Calculated properties

- bare RuAl(110), ordered monolayer of the thiol C6H6S (R-SH → RS* + ½ H2, R = phenyl): r²SCAN+rVV10 on rev-vdW-DF2 geometries (remark: this kind of calculation missed its lab check; r2SCAN+rVV10's magnetism here may be an artefact; at one density or more, a ring has leant over, and binds through its carbons) packing density with the lowest energy per molecule (out of 3.19 and 3.99) 3.19 molecules/nm²
- α-cristobalite SiO2(101) with 4.9 single silanols per nm², band of the bend of OH bonded to Si (mixed with the motion of the slab's own bonds; the 3rd highest in wavenumber of 3 such; one mode per cell) at the reacting site after the step Ge-O-H* + HfCl4 → Ge-O-HfCl3* + HCl (earlier: GeCl4 binds at O-H and loses Cl as HCl, then H2O replaces the grafted group's Cl with OH, releasing HCl (three times)), 1.6 nm² cell: r²SCAN+rVV10 (remark: such values missed their lab check in r2SCAN+rVV10; the product may have lower forms; less sure, as it couples to atoms that were held) harmonic wavenumber 863 cm-1
- diffusion of the Ge interstitial or interstitialcy along the Σ19 (331)[1-10] symmetric tilt grain boundary in diamond-cubic Si, charge state q = 0: DFT-PBEsol (remark: not checked against measurements; a filled level lies in the conduction band, so the defect's own charge may not be the cell's) migration barrier (along [11-6]) 1.41 eV, migration barrier in the easiest direction minus the bulk's -0.45 eV, migration barrier in the easiest direction minus the bulk's, plus the segregation energy -1.59 eV
- amorphous In-Ga-O with In:Ga = 1:5, O atom (bonded to 1 In and 2 Ga at 1.88 to 2.14 Å), quenched structure 7, no defects: DFT (r2SCAN) (remark: such values missed their lab check; a learned potential made the glass) quadrupole coupling C_Q of ¹⁷O 4.57 MHz, field-gradient asymmetry η 0.52
- gaseous Cp, name: cyclopentadienyl radical: binary-encounter-Bethe (BEB) theory on G0W0 levels//ωB97X-D3(BJ) (remark: not checked against measurements) total electron-impact ionization cross section at 70 eV 12.0 Å², total electron-impact ionization cross section at 100 eV 11.6 Å², total electron-impact ionization cross section at 200 eV 9.11 Å², total electron-impact ionization cross section at 500 eV 5.30 Å², total electron-impact ionization cross section at 1000 eV 3.20 Å²
- InAlP2 (space group P-4m2) in which Si replaces 3.12% of the Al atoms (3.4×10²⁰ cm⁻³), ordered-alloy model, periodic arrangement of neutral dopant atoms, cell size and shape as in the undoped r2SCAN bulk: DFT (r2SCAN) (remark: the same calculation in HSE06 missed its lab check) change from spin-orbit coupling in the optical effective mass (undoped host with as many electrons in rigid bands) 2 %
- Mg4/Ru(0001), not reacted with the substrate: DFT-PBEsol (remark: the same calculation in r2SCAN+rVV10 missed its lab check) energy of the heaped or upright form less the flat-lying form 1.59 eV
- gaseous NbPhCl4, name: tetrachloro(phenyl)niobium: ωB97M-V//ωB97X-D3(BJ) C 2p share of the orbital emptied by vertical ionization 87 %, Cl 3p share of the orbital emptied by vertical ionization 11 %, root-mean-square radius of the orbital emptied by vertical ionization 2.1 Å
- InGaZnO4, knocked-on oxygen atom, layered Ga/Zn-ordered structure (b < a < c), PKA bonded to 3 In and 1 Zn, 182-atom supercell at 0 K, recoil about 3° off [-100], 30° from aiming at a bonded neighbour, passing 1.1 Å from the In atom 1.9 Å ahead, one trajectory after a 17.2 eV recoil: r²SCAN molecular dynamics (remark: may be off, as a trajectory didn't conserve energy well) kinetic energy of the struck atom (at 3.12 fs) 15.57 eV, kinetic energy of the struck atom (at 3.91 fs) 14.47 eV, kinetic energy of the struck atom (at 5.5 fs) 11.32 eV, kinetic energy of the struck atom (at 9.03 fs) 7.10 eV, kinetic energy of the struck atom (at 12.33 fs) 8.85 eV, kinetic energy of the struck atom (at 18.9 fs) 5.81 eV
- In on Ru's site in amorphous Ru50Ti50, mean over sites: PBEsol on r²SCAN geometries (remark: not checked against measurements; a learned potential made the glass; sites were chosen for an easy hop of the host's atom) binding energy to a neighbouring Ru vacancy (positive if they attract) 0.19 eV
- amorphous In-Zn-O with In:Zn = 1:5, O atom (bonded to 4 Zn; 3.63 Å from the defect) at an O vacancy (charge 0; the missing O was bonded to 4 Zn; nearest metals Zn at 1.7 Å, Zn at 1.8 Å, Zn at 1.9 Å, Zn at 2.1 Å and Zn at 3.2 Å): DFT (r2SCAN) (remark: such values missed their lab check; a learned potential made the glass; it may ionize in a larger cell; the sign means little, as η is near 1) quadrupole coupling C_Q of ¹⁷O -2.67 MHz, field-gradient asymmetry η 0.96
- HfZrO4 (Pc), nearest-neighbor F_O–H_i pair, 1Hf+2Zr-coordinated O site (mean 2.11 Å), net spin polarization 1 μB in the +1 charge state and 0 μB in the 0 charge state, 0 state taken in its metastable configuration: hybrid DFT (HSE06) (remark: one charge is never the lowest (negative U); the host also self-traps holes; such energies were too low in their lab check) vertical emission energy if radiative (hole capture at charge 0) 3.88 eV
- RhCl(CO)2(a) → RhCl(CO)(a) + CO(a) on oxygen-precovered rhodium (211) at 7.5 O nm⁻², simulation cell of 1.07 nm² in the surface plane: rev-vdW-DF2 (remark: this method missed its lab check on clean surfaces' barriers; the layer rearranges into a higher form than its reference, and a lower one may exist; the barrier may be too high, as the path starts above the reactants' lowest state) activation barrier from the adsorbed reactant 0.51 eV
- C-type Dy2O3, Ba_Dy defect, substitutional site 8a, coordination number 6 with O ligands, mean bond length at the site 2.28 Å: r²SCAN with HSE06 band edges (remark: this method missed its lab check) highest stable charge 1 e, lowest stable charge -1 e
- sapphire (Al2O3), nearest-neighbor Ca_Al–N_O pair, charge -1, spin 1/2, about C1 symmetry, nucleus: Ca with 5 O at 2.07 to 2.29 Å and 1 N at 2.31 Å, part of the defect, 2.31 Å from the atom with the most spin: r²SCAN on HSE06 geometries (remark: the isotropic part lacks core polarization) isotropic ⁴³Ca hyperfine coupling a -16.2 MHz, axial ⁴³Ca hyperfine coupling b (A∥ = a + 2b) -4.69 MHz
- wet-etch step in which HF in water breaks the Sn-O bond of the SnO2 cluster model Sn(OH)3-OSn(OH)3, 6 added explicit waters, c(etchant) = 1 mol/L, via initial addition of the new group to the metal: ωB97M-V/SMD//B3LYP-D4 (remark: this method missed its lab check; includes the metal's uptake of water; the metal may hold too few waters; forms with a further bridge, which can be much lower, were left out) Gibbs energy of the reactant complex relative to the separated reactants (25 °C) -117.9 kJ/mol, Gibbs energy of the first transition state relative to the separated reactants (Sn-F forms and 2 H transfers, 25 °C) -76.5 kJ/mol, Gibbs energy of the first intermediate relative to the separated reactants (with the bond whole and a new group other than water on the metal, 25 °C) -145.7 kJ/mol, Gibbs energy of the second intermediate relative to the separated reactants (with the bond whole and a new group other than water on the metal, 25 °C) -92.6 kJ/mol, Gibbs energy of the product complex relative to the separated reactants (25 °C) -120.8 kJ/mol
- a single W adatom on Cu(111) with Al in a quarter of its top layer: transition-state theory on RPBE with r²SCAN+rVV10's prefactor (remark: not checked against measurements; functionals disagree on its spin; the added element's arrangement is assumed; the prefactor is assumed, and may be tenfold off) rate per path of exchange with a surface atom (25 °C) 160 s⁻¹, rate per path of exchange with a surface atom (100 °C) 16000 s⁻¹, rate per path of exchange with a surface atom (250 °C) 2.9e+06 s⁻¹, rate per path of exchange with a surface atom (400 °C) 5.2e+07 s⁻¹
- wurtzite AlN with 4.17% Li and 8.33% Hf on the cation sublattice, zero pressure, single Al42Hf4Li2N48 SQS realization, lowest switching path found with all atoms free to move independently, 48 f.u.: HSE06 on r²SCAN+rVV10 geometries (remark: not checked against measurements) switching barrier 68.8 meV per formula unit
- bare In0.5Ga0.5As(110), surface Ga atom (bonded to 3 As, and to F of the adsorbate; 0.4 Å below the adsorbate-free surface's top heavy atom) beside reacted XeF2 (split into Xe (with no bond to the surface), F (on Ga) and F (on As)), coverage 0.69 per nm²: r²SCAN on r²SCAN+rVV10 geometries (remark: the alloy is an ordered stand-in; other products may be lower) Bader charge of Ga (ground state) 1.06 e, Bader charge of Ga (with the core hole, counting its charge) 1.07 e
- wurtzite AlN, Zr_Al defect, charge 0, spin 1/2, about Cs symmetry, nucleus: Zr with 5 N at 2.06 to 2.74 Å, part of the defect and with the most spin: r²SCAN on HSE06 geometries (remark: hardly checked against measurements for such a metal; the orbital term is left out, and may be large; the isotropic part lacks core polarization; in a test radical the isotropic part was over 25% off the all-electron value) axial ⁹¹Zr hyperfine coupling b (A∥ = a + 2b) 16.6 MHz
- monoclinic HfO2, nearest-neighbor Nb_Hf–Y_Hf pair, lowest-energy configuration for each charge state: HSEsol (remark: not checked against measurements) relaxation volume (charge +1, Fermi level at the valence band top) 1.6 Å³, relaxation volume (charge +1, Fermi level at the conduction band bottom) 3.4 Å³
- amorphous In-Zn-O with In:Zn = 1:2, Zn atom (bonded to 4 O; 2.61 Å from the defect) at interstitial H (charge +1; as a hydroxyl; nearest metals Zn at 2.4 Å, Zn at 2.5 Å, Zn at 2.6 Å, In at 2.7 Å and Zn at 3.0 Å): DFT (r2SCAN) (remark: not checked against measurements; a learned potential made the glass; without the cell's charged background, about 0.2 eV higher per unit of positive charge; with the core hole its sign may differ) initial-state Zn 1s binding-energy shift (relative to its element's mean in the defect-free film) 0.18 eV, initial-state Zn 1s binding-energy shift (relative to the same atom without the defect) 0.15 eV
- alpha-SnO, V_O defect, total magnetic moment 0 μB for q = +2 and 1 μB for q = +1: DFT (r2SCAN) (remark: one charge is never the lowest (negative U)) mass-weighted displacement ΔQ between the charge states (+2/+1) 4.24 amu^½ Å, largest displacement of an atom between the charge states (+2/+1) 0.22 Å
- the gas-phase protolysis MoCl5 + CH3CH2OH → Mo(CH3CH2O)Cl4 + HCl: transition-state theory with Eckart tunneling on PW6B95-D3(BJ)//ωB97X-D3(BJ) (remark: the same calculation in ωB97M-V missed its lab check on rates) log10 of the rate constant in cm³ molecule⁻¹ s⁻¹ (100 °C, high-pressure limit) -15.4, log10 of the rate constant in cm³ molecule⁻¹ s⁻¹ (200 °C, high-pressure limit) -15.4, log10 of the rate constant in cm³ molecule⁻¹ s⁻¹ (300 °C, high-pressure limit) -15.3, log10 of the rate constant in cm³ molecule⁻¹ s⁻¹ (400 °C, high-pressure limit) -15.2